At the LAK on r2SCAN geometries level, an O atom (bonded to 2 Ga and 1 Zn; 2.65 Å from the defect) at an O vacancy with one H 4.1 Å away (charge -1; as H on metal; the missing O was bonded to 2 Ga and 1 Zn; the metals nearest to the vacant site are Zn at 1.3 Å, Ga at 1.4 Å, Ga at 2.5 Å, Ga at 3.3 Å and Ga at 3.7 Å) in amorphous gallium-zinc oxide (2:1 Ga:Zn) (remark: such values missed their lab check; a learned potential made the glass; metals trap two of the electrons; includes a lasting rearrangement of the glass) shows a quadrupole coupling C_Q of ¹⁷O of 4.90 MHz. At the LAK on r2SCAN geometries level, an O atom (neighbours Zn at 1.95 Å (which has 4 O), Ga at 1.95 Å (4 O), Zn at 1.97 Å (4 O), Ga at 2.03 Å (4 O); 2.38 Å from the defect) at an O vacancy holding one H (charge -1; as H on metal; the missing O was bonded to 2 Ga and 1 Zn; nearest metals Ga at 1.4 Å, Zn at 1.9 Å, Ga at 2.3 Å, Ga at 3.0 Å and Zn at 3.4 Å) in InGaZnO4 (amorphous) (remark: such values missed their lab check; a learned potential made the glass; it may ionize in a larger cell; metals trap two of the electrons, and in HSE06 such forms are almost never as stable as charge +1) shows a quadrupole coupling C_Q of ¹⁷O of 2.08 MHz and a field-gradient asymmetry η of 0.53. According to HSE06 on r2SCAN geometries, an O atom (bonded to 3 In and 1 Zn; to 3 In without the defect; 1.71 Å from the defect) at interstitial H (charge +1; as a hydroxyl; nearest metals Zn at 2.3 Å, Zn at 2.4 Å, In at 2.7 Å, Zn at 2.9 Å and In at 2.9 Å) in amorphous indium-zinc oxide (2:1 In:Zn) (remark: such values missed their lab check; a learned potential made the glass) has a quadrupole coupling C_Q of ¹⁷O of -1.41 MHz. At the r2SCAN level, an O atom (bonded to 2 In and 1 Zn; 3.81 Å from the defect) at interstitial H (charge -1; as H on metal; nearest metals In at 2.0 Å, In at 2.0 Å, Ga at 2.6 Å, Zn at 3.2 Å and In at 3.3 Å) in amorphous 2:3:1 indium-gallium-zinc oxide (remark: such values missed their lab check; a learned potential made the glass; usually not the lowest form at this charge) shows a quadrupole coupling C_Q of ¹⁷O of 5.82 MHz and a field-gradient asymmetry η of 0.41. At the r2SCAN level, an O atom (bonded to 2 Ga and 1 Zn at 1.78 to 2.11 Å) in amorphous gallium-zinc oxide (5:1 Ga:Zn) (defect-free, quenched sample 4) (remark: such values missed their lab check; a learned potential made the glass) shows a quadrupole coupling C_Q of ¹⁷O of -4.73 MHz and a field-gradient asymmetry η of 0.69. According to r2SCAN, an O atom (bonded to 4 In at 2.17 to 2.24 Å) in amorphous indium-zinc oxide (5:1 In:Zn) (defect-free, quenched sample 3) (remark: such values missed their lab check; a learned potential made the glass) has a quadrupole coupling C_Q of ¹⁷O of 1.62 MHz and a field-gradient asymmetry η of 0.76. At the r2SCAN level, an O atom (bonded to 4 Ga at 1.91 to 2.07 Å) in amorphous indium-gallium oxide (1:5 In:Ga) (defect-free, quenched sample 7) (remark: such values missed their lab check; a learned potential made the glass) shows a quadrupole coupling C_Q of ¹⁷O of 2.96 MHz and a field-gradient asymmetry η of 0.44. At the HSE06 on r2SCAN geometries level, an O atom (bonded to 3 Ga; 3.26 Å from the defect) at an O vacancy (charge 0; the missing O was bonded to 3 Ga; nearest metals Ga at 1.4 Å, Ga at 1.7 Å, Ga at 2.3 Å, Ga at 3.0 Å and Ga at 3.6 Å) in Ga2O3 (amorphous) (remark: such values missed their lab check; a learned potential made the glass) shows a quadrupole coupling C_Q of ¹⁷O of 6.36 MHz. According to LAK on r2SCAN geometries, an O atom (bonded to 2 In and 1 Ga; to 3 In and 1 Ga without the defect; 2.29 Å from the defect) at an O vacancy (charge +2; the missing O was bonded to 2 In and 1 Ga; nearest metals Ga at 2.0 Å, In at 2.2 Å, In at 2.6 Å, In at 3.0 Å and Ga at 3.4 Å) in amorphous indium-gallium oxide (2:1 In:Ga) (remark: such values missed their lab check; a learned potential made the glass) has a quadrupole coupling C_Q of ¹⁷O of 4.95 MHz. According to LAK on r2SCAN geometries, an O atom (bonded to 1 In and 3 Zn; 3.51 Å from the defect) at an O vacancy holding one H (charge +1; as H on metal; the missing O was bonded to 2 In and 1 Zn; nearest metals Zn at 2.0 Å, In at 2.1 Å, In at 2.5 Å, Zn at 2.8 Å and Zn at 3.2 Å) in amorphous In-Zn oxide (In:Zn = 1:5) (remark: such values missed their lab check; a learned potential made the glass) has a quadrupole coupling C_Q of ¹⁷O of -2.15 MHz. At the HSE06 on r2SCAN geometries level, an O atom (bonded to 2 In and 2 Zn; 3.21 Å from the defect) at interstitial H (charge -1; as a hydroxyl; nearest metals Zn at 2.3 Å, Zn at 2.4 Å, In at 2.5 Å, Zn at 2.7 Å and Ga at 2.8 Å) in amorphous 5:1:3 indium-gallium-zinc oxide (remark: such values missed their lab check; a learned potential made the glass; the structure isn't a minimum in HSE06; it may ionize in a larger cell; metals trap two of the electrons, and in HSE06 such forms are almost never as stable as charge +1; includes a lasting rearrangement of the glass) shows a quadrupole coupling C_Q of ¹⁷O of -1.08 MHz. According to r2SCAN, an O atom (bonded to 2 In, 1 Ga and 1 Zn; 3.89 Å from the defect) at an O vacancy (charge +2; the missing O was bonded to 2 In, 1 Ga and 1 Zn; nearest metals Ga at 2.0 Å, In at 2.1 Å, Zn at 2.2 Å, In at 2.2 Å and In at 3.4 Å) in amorphous 3:2:1 indium-gallium-zinc oxide (remark: such values missed their lab check; a learned potential made the glass) has a quadrupole coupling C_Q of ¹⁷O of -3.15 MHz and a field-gradient asymmetry η of 0.60. At the HSE06 on r2SCAN geometries level, an O atom (bonded to 2 In and 2 Zn; 3.38 Å from the defect) at an O vacancy with one H 3.9 Å away (charge -1; as H on metal; the missing O was bonded to 2 In and 1 Zn; the metals nearest to the vacant site are Ga at 1.1 Å, Zn at 1.8 Å, Zn at 2.0 Å, In at 3.3 Å and Zn at 3.4 Å) in amorphous In-Ga-Zn oxide (In:Ga:Zn = 3:1:1) (remark: such values missed their lab check; a learned potential made the glass; it may ionize in a larger cell; metals trap two of the electrons, and in HSE06 such forms are almost never as stable as charge +1) shows a quadrupole coupling C_Q of ¹⁷O of 2.73 MHz. According to HSE06 on r2SCAN geometries, an O atom (bonded to 2 In and 2 Ga; to 2 In and 1 Ga without the defect; 3.39 Å from the defect) at an O vacancy (charge +2; the missing O was bonded to 1 In and 2 Ga; nearest metals In at 2.4 Å, Ga at 2.5 Å, Ga at 2.6 Å, Ga at 2.8 Å and Ga at 3.2 Å) in amorphous indium-gallium oxide (1:2 In:Ga) (remark: such values missed their lab check; a learned potential made the glass; includes a lasting rearrangement of the glass) has a quadrupole coupling C_Q of ¹⁷O of -2.05 MHz. According to r2SCAN, an O atom (bonded to 2 Ga and 2 Zn at 1.86 to 2.37 Å) in amorphous gallium-zinc oxide (1:2 Ga:Zn) (defect-free, quenched sample 3) (remark: such values missed their lab check; a learned potential made the glass) has a quadrupole coupling C_Q of ¹⁷O of 3.74 MHz and a field-gradient asymmetry η of 0.86. At the HSE06 on r2SCAN geometries level, an O atom (bonded to 3 Ga and 1 Zn; 2.63 Å from the defect) at interstitial H (charge -1; as a hydroxyl; nearest metals Ga at 2.4 Å, Ga at 2.7 Å, Ga at 2.7 Å, In at 2.7 Å and In at 2.8 Å) in amorphous 1:3:2 indium-gallium-zinc oxide (remark: such values missed their lab check; a learned potential made the glass; metals trap two of the electrons, and in HSE06 such forms are almost never as stable as charge +1) shows a quadrupole coupling C_Q of ¹⁷O of -2.81 MHz. At the r2SCAN level, an O atom (bonded to 2 In and 2 Zn; 3.52 Å from the defect) at an O vacancy with one H 2.4 Å away (charge -1; as H on metal; the missing O was bonded to 1 In and 2 Zn; the metals nearest to the vacant site are Zn at 1.5 Å, Zn at 1.6 Å, In at 2.4 Å, Zn at 2.8 Å and Zn at 2.9 Å) in amorphous 5:1:6 indium-gallium-zinc oxide (remark: such values missed their lab check; a learned potential made the glass; it may ionize in a larger cell; metals trap two of the electrons, and in HSE06 such forms are almost never as stable as charge +1; the sign means little, as η is near 1) shows a quadrupole coupling C_Q of ¹⁷O of -2.69 MHz and a field-gradient asymmetry η of 0.93. According to HSE06 on r2SCAN geometries, an O atom (of a hydroxyl; neighbours In at 2.20 Å (which has 5 O), Zn at 2.26 Å (5 O), In at 2.40 Å (6 O); H at 1.005 Å; 1.0 Å from the defect) at interstitial H (charge +1; as a hydroxyl; nearest metals In at 2.5 Å, In at 2.6 Å, Ga at 2.6 Å, Zn at 2.7 Å and In at 2.7 Å) in amorphous 2:1:3 indium-gallium-zinc oxide (remark: such values missed their lab check; a learned potential made the glass; the sign means little, as η is near 1) has a quadrupole coupling C_Q of ¹⁷O of -3.49 MHz and a field-gradient asymmetry η of 0.90. At the LAK on r2SCAN geometries level, an O atom (bonded to 2 In and 2 Zn; 3.08 Å from the defect) at an O vacancy (charge +2; the missing O was bonded to 3 In and 1 Zn; nearest metals In at 2.0 Å, Zn at 2.2 Å, In at 2.4 Å, In at 2.5 Å and In at 3.5 Å) in amorphous In-Zn oxide (In:Zn = 1:1) (remark: such values missed their lab check; a learned potential made the glass) shows a quadrupole coupling C_Q of ¹⁷O of 3.25 MHz. According to HSE06 on r2SCAN geometries, an O atom (bonded to 2 Ga and 1 Zn at 1.87 to 1.97 Å) in amorphous gallium-zinc oxide (1:1 Ga:Zn) (defect-free, quenched sample 3) (remark: such values missed their lab check; a learned potential made the glass) has a quadrupole coupling C_Q of ¹⁷O of 4.15 MHz. According to HSE06 on r2SCAN geometries, an O atom (bonded to 1 In, 1 Ga and 2 Zn; to 1 In, 1 Ga and 1 Zn without the defect; 2.58 Å from the defect) at an O vacancy holding one H (charge -1; as H on metal; the missing O was bonded to 1 Ga and 2 Zn; nearest metals Zn at 1.6 Å, Ga at 1.7 Å, Zn at 2.1 Å, Zn at 3.2 Å and Ga at 3.3 Å) in amorphous 1:1:2 indium-gallium-zinc oxide (remark: such values missed their lab check; a learned potential made the glass; it may ionize in a larger cell; metals trap two of the electrons, and in HSE06 such forms are almost never as stable as charge +1; the sign means little, as η is near 1) has a quadrupole coupling C_Q of ¹⁷O of -3.28 MHz. At the LAK on r2SCAN geometries level, an O atom (bonded to 3 In and 1 Ga; 3.74 Å from the defect) at interstitial H (charge +1; as a hydroxyl; nearest metals In at 2.6 Å, In at 2.6 Å, In at 2.6 Å, In at 2.8 Å and In at 3.2 Å) in amorphous indium-gallium oxide (3:1 In:Ga) (remark: such values missed their lab check; a learned potential made the glass; includes a lasting rearrangement of the glass) shows a quadrupole coupling C_Q of ¹⁷O of 2.41 MHz. According to LAK on r2SCAN geometries, an O atom (bonded to 1 In, 1 Ga and 1 Zn; 3.53 Å from the defect) at an O vacancy holding one H (charge +1; as H on metal; the missing O was bonded to 3 In and 1 Zn; nearest metals In at 2.2 Å, In at 2.5 Å, Zn at 2.5 Å, In at 2.5 Å and In at 3.0 Å) in amorphous In-Ga-Zn oxide (In:Ga:Zn = 1:3:6) (remark: such values missed their lab check; a learned potential made the glass) has a quadrupole coupling C_Q of ¹⁷O of 4.57 MHz. At the r2SCAN level, an O atom (bonded to 2 In and 1 Ga; 2.99 Å from the defect) at an O vacancy (charge 0; the missing O was bonded to 3 Ga; nearest metals Ga at 1.4 Å, Ga at 1.9 Å, Ga at 2.3 Å, In at 3.4 Å and Ga at 3.7 Å) in amorphous indium-gallium oxide (1:1 In:Ga) (remark: such values missed their lab check; a learned potential made the glass) shows a quadrupole coupling C_Q of ¹⁷O of 4.63 MHz and a field-gradient asymmetry η of 0.83.